*HCOOH → *HCOO + *H on CH$_{2}$CHCH$_{2}$*-precovered Rh(211), 2.8 CH$_{2}$CHCH$_{2}$* nm⁻², 1.07 nm² cell
functional: r2SCAN+rVV10//rev-vdW-DF2
remark: the same calculation in rev-vdW-DF2 missed its lab check on clean surfaces' barriers; any barrier to entering the layer is left out; the slab's lower magnetic state isn't used
transition-state energy referenced to the vapor-phase reactant: -0.53 eV

CH$_{4}$/Ni(100), clean surface, coverage 1.04 per nm², intact
functional: rev-vdW-DF2
remark: the same calculation in r2SCAN+rVV10 missed its lab check
E$_{ads}$ (negative for stable adsorption): -0.13 eV

SiHCl$_{3}$ adsorbed on Si-terminated Mo$_{3}$Si(110) precovered with 11.8 N per nm², 1.35 nm² cell
functional: rev-vdW-DF2
remark: this method missed its lab check on clean surfaces; the surface itself rearranges; the layer rearranges into a lower form than its reference; may include a further rebuilding of the surface; it binds differently on the clean surface
weakening of adsorption relative to the clean surface (positive if weaker): 0.01 eV

cubic Ge (space group Fd$\bar{3}$m), Ti_Ge at the 30° Shockley partial, Burgers vector 1/6⟨112⟩, line along ⟨110⟩, glide plane (111), core structure: glide set, with its core atoms paired along the line, one defect per 16.1 Å of line
functional: r²SCAN
remark: this method missed its lab check in Si
E$_{b}$ to the dislocation (E$_{b}$ > 0 attractive), E$_{F}$ − E$_{VBM}$ = 0.09 eV: 0.84 eV
E$_{b}$ to the dislocation (E$_{b}$ > 0 attractive), E$_{F}$ − E$_{VBM}$ = 0.23 eV: 0.84 eV

(CH3)2NNH2 adsorbed on Ir(111) precovered with 1.9 (EtCp) per nm², 1.61 nm² cell
functional: r2SCAN+rVV10//rev-vdW-DF2
remark: the same calculation in rev-vdW-DF2 missed its lab check on clean surfaces; the clean surface's cell may differ in width
weakening of adsorption relative to the clean surface (positive if weaker): 0.75 eV

Si$_{2}$N$_{2}$O, struck O lattice atom, sinoite structure, axes c < b < a, bonded to 2 Si, 200-atom cell at 0 K, kicked about 3° off [001], 79° from pointing at a bonded neighbour, on a line that passes 0.2 Å from the O atom 4.8 Å ahead, one trajectory after a recoil of 17.2 eV
functional: r²SCAN
remark: not checked against measurements; may be off, as a trajectory didn't conserve energy well
trajectory's peak potential energy above that of the defect-free crystal: 14.02 eV

TaI$_{5}$···CH$_{3}$CH(CH$_{3}$)OH reactant complex on the gas-phase protonolysis pathway to Ta(CH$_{3}$CH(CH$_{3}$)O)I4 + HI, singlet
functional: PW6B95-D3(BJ)//ωB97X-D3(BJ)
remark: not checked against measurements
ΔH(298 K) relative to separated reactants: -86.3 kJ/mol

one V atom on a free-standing 1H-WSe$_{2}$ monolayer with an Se tetravacancy, two adjacent sites vacant in both the top and bottom faces, where it lands
functional: r2SCAN+rVV10
remark: this method missed its lab check
distance of the atom from the monolayer mid-plane: 1.53 angstrom

tetragonal ZrSiO$_{4}$ (space group I4$_{1}$/amd), Ag$_{\mathrm{i}}$
functional: r²SCAN
remark: this charge state isn't settled
shortest Ag–O bond length, q = -2: 2.26 angstrom

Si(110) with a monolayer of F (one on each outermost Si atom), etch step H(g) → H (on the site's own Si), with none of the surface's bonds parted (the first reaction of H• near the Si-Si chain bond of (*Si)(*SiF)2SiF), 1.25 nm² cell
functional: HSE06-D3(BJ)//r2SCAN+rVV10
remark: its k-points omit Γ, so the gap may be too wide
calculated electronic band gap of the thin slab prior to the step, with surface states included: 2.43 eV
slab HOMO energy vs. vacuum before the reaction step: -7.38 eV
E$_{LUMO}$ − E$_{vac}$ of the slab before reaction: -4.95 eV
calculated E$_{g}$ of the thin slab with adsorbed products, surface states included: 0.95 eV

tetragonal Ru$_{2}$Al$_{3}$ (space group I4/mmm), Ga solute, rich limits set by the pure elements or spontaneous vacancies, ignoring other compounds
functional: r²SCAN
remark: this method missed its lab check; this route is in doubt
equilibrium activation energy for diffusion by the Ru vacancy mechanism, relative to its most stable site (Ru-rich limit): 8.04 eV
Ru-rich equilibrium activation enthalpy of diffusion via V_Al, with its most stable site as the zero of energy: 2.89 eV
Al-rich equilibrium activation enthalpy of diffusion via V_Ru, with its most stable site as the zero of energy: 3.66 eV
equilibrium activation energy for diffusion by the Al vacancy mechanism, relative to its most stable site (Al-rich limit): 4.89 eV

a-InZnO (In:Zn = 5:1), O atom (bonded to 4 In; 3.42 Å from the defect) at an O vacancy (charge +2; the missing O was bonded to 4 In; nearest metals In at 1.8 Å, In at 2.4 Å, In at 2.9 Å, In at 3.0 Å and Zn at 3.2 Å)
functional: r²SCAN
remark: such values missed their lab check; a learned potential made the glass
¹⁷O quadrupole coupling constant (C_Q): 3.14 MHz
quadrupolar asymmetry parameter η$_{Q}$: 0.77

β-Ga$_{2}$O$_{3}$ (space group C2/m), Be$_{\mathrm{Ga}}$, charge 0, spin 1/2, on the Ga site with 4 O at a mean 1.84 Å, about Cs symmetry, nucleus: Ga with 4 O at 1.83 to 1.87 Å, 3.36 Å from the atom with the most spin, mean of 2 alike
functional: DD-PBE0 on HSE06 geometries
⁶⁹Ga nuclear quadrupole coupling eQV_zz/h: 22.2 MHz
local spin population from Voronoi analysis: 0.000 electrons

HfO$_{2}$($\bar{1}$11) (monoclinic, hydroxylated, 2.3 terminal OH nm⁻² + 2.3 bridging OH nm⁻²), Ta atom (in C16H40N4Ta; bonded to 4 N, and to O of the surface) of reacted Ta(NtBu)(NEt2)3 (turned into C16H40N4Ta (with H from the slab, on O)), coverage 0.57 per nm²
functional: r2SCAN ΔSCF on r2SCAN+rVV10 geometries
remark: not checked against measurements; other products may be lower; less sure for a transition metal in a compound
core-level Ta 4f7/2 binding-energy shift (relative to Ta bonded to 4 N in gaseous Ta(NtBu)(NEt2)3): 0.42 eV
initial-state part of the Ta 4f7/2 shift (relative to Ta bonded to 4 N in gaseous Ta(NtBu)(NEt2)3): 1.21 eV
final-state (screening) part of the Ta 4f7/2 shift (relative to Ta bonded to 4 N in gaseous Ta(NtBu)(NEt2)3): -0.79 eV

a-Al$_{2}$O$_{3}$ (7.2 OH/nm²), C atom (in C2H6In; bonded to 3 H and In; C-In 2.15 Å) of the adsorbed product of the step O-H* + InMe3 → O-InMe2* + CH4, coverage 0.90 per nm²
functional: PBEsol ΔSCF on r2SCAN+rVV10 geometries
remark: its lab check passed, but had no case like this; one small patch, and a learned potential made the glass; the surface is metastable, as it has a lower form; the product may have lower forms
binding energy E$_{b}$ of the carbon 1s level with respect to the vacuum level of the surface without adsorbates (calibrated to one measured line): 289.53 eV

rutile GeO$_{2}$, Ga$_{\mathrm{Ge}}$, charge 0, spin 1/2, about Cs symmetry, nucleus: O with 3 Ge at 1.86 to 1.92 Å, 2.66 Å from the atom with the most spin, mean of 2 alike
functional: DD-PBE0 on HSE06 geometries
isotropic ¹⁷O hyperfine constant A$_{iso}$: -1.54 MHz
electron–nuclear dipolar coupling constant T for ¹⁷O (A∥ = A$_{iso}$ + 2T): -3.92 MHz
¹⁷O NQCC: 7.58 MHz
local spin population from Voronoi analysis: 0.018 electrons